r2SCAN+rVV10 gives LiUO2(AsO4)·4H2O [No. 85] a vibrational free energy at 50 K of 164 meV/atom, a vibrational free energy at 100 K of 162 meV/atom, a vibrational free energy at 200 K of 154 meV/atom, a vibrational free energy at 298 K of 140 meV/atom, a vibrational free energy at 600 K of 71 meV/atom and a vibrational free energy at 1000 K of -66 meV/atom.
r2SCAN with spin–orbit coupling gives electron transport in AgNO2 [No. 44] (remark: The undoped crystal's own electrons and holes change the coefficient by 10 μV/K or more up to 10¹⁸ per cm³ at 900 K, and the second set's often at heavier doping and lower temperature too. Those values hang on the gap, and on giving electrons and holes the same relaxation time. r2SCAN usually makes a gap too narrow. HSE06 gives these bands a gap of 2.65 eV) a thermoelectric power (TEP) at 600 K with doping of 1e+18 per cubic centimetre of -745 uV/K, a thermoelectric power (TEP) at 600 K with doping of 1e+19 per cubic centimetre of -547 uV/K, a thermoelectric power (TEP) at 600 K with doping of 1e+20 per cubic centimetre of -350 uV/K and a thermoelectric power (TEP) at 600 K with doping of 1e+21 per cubic centimetre of -160 uV/K.
r2SCAN+U gives 2H-AgFeO2 [No. 194] (at 600 K) a frequency at which the normalised accumulated lattice thermal conductivity reaches 50% of 94 cm⁻¹ and a frequency at which the normalised accumulated lattice thermal conductivity reaches 90% of 257 cm⁻¹.
HSE06 with spin–orbit coupling gives holes in ordered Ba0.8Ca0.2F2 [No. 87] (remark: The holes are so heavy that they may hop rather than move in bands, which the calculation assumes) a thermoelectric power (TEP) at 900 K with doping of 1e+18 per cubic centimetre of 912 uV/K, a thermoelectric power (TEP) at 900 K with doping of 1e+19 per cubic centimetre of 715 uV/K, a thermoelectric power (TEP) at 900 K with doping of 1e+20 per cubic centimetre of 516 uV/K and a thermoelectric power (TEP) at 900 K with doping of 1e+21 per cubic centimetre of 318 uV/K.
r²SCAN predicts that YAl3N4 [No. 8] has a frequency of the most intense Raman mode of 749 cm⁻¹, a strongest Raman peak area as % of total spectral area of 18, a Raman efficiency of the strongest peak of 84 ×10⁻⁹ per cm per sr, a total Raman scattering efficiency of 480 ×10⁻⁹ per cm per sr and a Tr(ε∞)/3 of 5.02.
r²SCAN gives Fe2Al5 [No. 194] (remark: has imaginary modes; without LO-TO splitting) a maximum zone-center phonon frequency (no LO-TO splitting) of 434 cm⁻¹.
r2SCAN with spin–orbit coupling gives LiDyGe [No. 189] (remark: The undoped crystal's own electrons and holes change the coefficient by 10 μV/K or more up to 10²⁰ per cm³ at 300 K, up to 10²⁰ at 600 K and up to 10²¹ at 900 K, and the second set's often at heavier doping and lower temperature too. Those values, of which some even have their sign reversed, hang on the overlap, and on giving electrons and holes the same relaxation time. r2SCAN can close a real gap. In the DFT code and without spin-orbit coupling, HSE06 gives these bands no gap) a thermoelectric power of the undoped crystal at 300 K of -41 uV/K, a thermoelectric power of the undoped crystal at 600 K of -35 uV/K and a thermoelectric power of the undoped crystal at 900 K of -27 uV/K.
r²SCAN gives Ga2TiO5 [No. 4] an optical dielectric constant of 4.32, an ionic dielectric constant ε_ion of 14.0, a refractive index (RI) of 2.08, a birefringence Δn of 0.023, an optical reflectivity at photon energies below Eg of 0.123 and an electronic polarizability volume of 11.1 Å³ per formula unit.
r2SCAN+U gives MnV2O5 [No. 63] (at 600 K) a phonon frequency below which 50% of the heat is carried for a grain size of 100 nm of 93 cm⁻¹ and a phonon frequency below which 90% of the heat is carried for a grain size of 100 nm of 328 cm⁻¹.
r²SCAN gives Li2SO4·H2O [No. 4] a Li-projected mean phonon frequency of 418 cm⁻¹, a H-projected mean phonon frequency of 1687 cm⁻¹, a S-projected mean phonon frequency of 687 cm⁻¹ and an O-projected mean phonon frequency of 482 cm⁻¹.
r²SCAN predicts that Rb2ThF6 [No. 189] has a √⟨u²⟩ per Cartesian component for Rb at 298 K of 0.124 Å, a √⟨u²⟩ per Cartesian component for Th at 298 K of 0.084 Å and a √⟨u²⟩ per Cartesian component for F at 298 K of 0.120 Å.
r2SCAN with spin–orbit coupling gives electron transport in 51R-SiC [No. 160] a thermoelectric power (TEP) at 900 K with doping of 1e+18 per cubic centimetre of -578 uV/K, a thermoelectric power (TEP) at 900 K with doping of 1e+19 per cubic centimetre of -380 uV/K, a thermoelectric power (TEP) at 900 K with doping of 1e+20 per cubic centimetre of -194 uV/K and a thermoelectric power (TEP) at 900 K with doping of 1e+21 per cubic centimetre of -107 uV/K.
PBEsol with spin–orbit coupling gives Li3Pb [Fm-3m] a phonon energy at which the cumulative resistivity at 77 K reaches 50% of its total of 6.2 meV.
r²SCAN predicts that inverse spinel Mg2SnO4 [No. 74] has a percentage change in lattice constant a for a volume change of 1% of 0.38, a relative change in lattice constant b (%) for a volume expansion of 1% of 0.27 and a percent expansion of the c axis for 1% volume expansion of 0.35.
r2SCAN with spin–orbit coupling gives holes in SrAlH5 [No. 57] a maximum power factor divided by relaxation time at 300 K of 25 ×10¹⁰ W/(m K² s), a maximum power factor divided by relaxation time at 600 K of 49 ×10¹⁰ W/(m K² s) and a maximum power factor divided by relaxation time at 900 K of 62 ×10¹⁰ W/(m K² s).
r2SCAN+U gives InGa2MoO6 [No. 15] (at 600 K) a lattice contribution to the thermal conductivity along a within one grain of size 100 nm of 4.3 W/(m K), a lattice contribution to the thermal conductivity along b within one grain of size 100 nm of 5.3 W/(m K) and an intragranular κ_lat along the c axis (grain size 100 nm) of 6.7 W/(m K).
HSE06 with spin–orbit coupling predicts that electron transport in monoclinic BaBiO3 [No. 12] has a maximum power factor divided by relaxation time at 300 K of 6.0 ×10¹⁰ W/(m K² s), a maximum power factor divided by relaxation time at 600 K of 21 ×10¹⁰ W/(m K² s) and a maximum power factor divided by relaxation time at 900 K of 40 ×10¹⁰ W/(m K² s).
r2SCAN with spin–orbit coupling predicts that electron transport in MoO3 [No. 62] has a thermoelectric power (TEP) at 900 K with doping of 1e+18 per cubic centimetre of -728 uV/K, a thermoelectric power (TEP) at 900 K with doping of 1e+19 per cubic centimetre of -530 uV/K, a thermoelectric power (TEP) at 900 K with doping of 1e+20 per cubic centimetre of -332 uV/K and a thermoelectric power (TEP) at 900 K with doping of 1e+21 per cubic centimetre of -140 uV/K.
r²SCAN gives bilayer Ruddlesden–Popper La3Ni2O7 [No. 63] a net spin moment of 0.00 μB per atom.
r2SCAN+rVV10 predicts that Ba4HfS6 [No. 167] (at 300 K) has a lattice thermal conductivity along the a axis of 1.6 W/(m K), a b-direction phonon thermal conductivity kph of 1.6 W/(m K) and a lattice thermal conductivity along the c axis of 2.1 W/(m K).
r²SCAN gives K3TaF8 [No. 186] a static dielectric constant ε0 of 5.9.
r2SCAN+rVV10 predicts that RhSb3S8 [No. 166] (at 300 K) has a frequency at which the normalised accumulated lattice thermal conductivity reaches 50% of 46 cm⁻¹ and a frequency at which the normalised accumulated lattice thermal conductivity reaches 90% of 116 cm⁻¹.
r²SCAN gives orthorhombic SrCeO3 a Sr a-axis RMS displacement at 298 K of 0.087 Å, a u_rms(Sr) along b at 298 K of 0.102 Å, an rms displacement of Sr along c at 298 K of 0.091 Å, a Ce a-axis RMS displacement at 298 K of 0.064 Å, a u_rms(Ce) along b at 298 K of 0.066 Å and an rms displacement of Ce along c at 298 K of 0.066 Å.
r²SCAN predicts that MgNb4O10 [No. 1] has a largest phonon frequency in the Brillouin zone of 874 cm⁻¹, a highest longitudinal-optic mode frequency at the Brillouin zone centre of 872 cm⁻¹, an average phonon wavenumber of 381 cm⁻¹, a θD (from mean phonon frequency) of 730 K, a widest phononic band gap of 0 cm⁻¹ and a phonon zero-point energy EZP of 70.8 meV/atom.
r2SCAN+rVV10 gives K4Na2SbAs [No. 187] (at 300 K) a frequency at which the normalised accumulated lattice thermal conductivity reaches 50% of 36 cm⁻¹ and a frequency at which the normalised accumulated lattice thermal conductivity reaches 90% of 94 cm⁻¹.
r2SCAN with spin–orbit coupling predicts that holes in Zn2OS [No. 122] has a thermoelectric power (TEP) at 300 K with doping of 1e+18 per cubic centimetre of 555 uV/K, a thermoelectric power (TEP) at 300 K with doping of 1e+19 per cubic centimetre of 360 uV/K, a thermoelectric power (TEP) at 300 K with doping of 1e+20 per cubic centimetre of 187 uV/K and a thermoelectric power (TEP) at 300 K with doping of 1e+21 per cubic centimetre of 84 uV/K.
r2SCAN with spin–orbit coupling gives electrons in BiNbO4 [C2/c] a maximum power factor divided by relaxation time at 300 K of 13 ×10¹⁰ W/(m K² s), a maximum power factor divided by relaxation time at 600 K of 30 ×10¹⁰ W/(m K² s) and a maximum power factor divided by relaxation time at 900 K of 42 ×10¹⁰ W/(m K² s).
HSE06 with spin–orbit coupling predicts that electrons in YScO3 [P63/mmc] has a thermoelectric power (TEP) at 300 K with doping of 1e+18 per cubic centimetre of -631 uV/K, a thermoelectric power (TEP) at 300 K with doping of 1e+19 per cubic centimetre of -433 uV/K, a thermoelectric power (TEP) at 300 K with doping of 1e+20 per cubic centimetre of -235 uV/K and a thermoelectric power (TEP) at 300 K with doping of 1e+21 per cubic centimetre of -58 uV/K.
HSE06 gives holes in Sn2WO5 [No. 14] a thermoelectric power (TEP) at 600 K with doping of 1e+18 per cubic centimetre of 747 uV/K, a thermoelectric power (TEP) at 600 K with doping of 1e+19 per cubic centimetre of 548 uV/K, a thermoelectric power (TEP) at 600 K with doping of 1e+20 per cubic centimetre of 350 uV/K and a thermoelectric power (TEP) at 600 K with doping of 1e+21 per cubic centimetre of 154 uV/K.
r²SCAN gives GeSiS4 [I-4] a maximum TSM electromechanical coupling k² of 0.5 %, a largest effective e31 of a substrate-clamped film of 0.15 C/m2 and a highest piezoelectric harvester figure of merit of 0.3 GPa.
r²SCAN gives TmHg [No. 221] an average second-order on-site IFC of Tm atoms of 76 N/m and an average second-order on-site IFC of Hg atoms of 44 N/m.
r²SCAN gives ZnBeSe2 [No. 26] a powder d_eff of 6.47 pm/V, a largest second-harmonic generation d coefficient for all-parallel polarisations of 13.9 pm/V and a nonlinear optical Miller delta δM of 0.054 pm/V.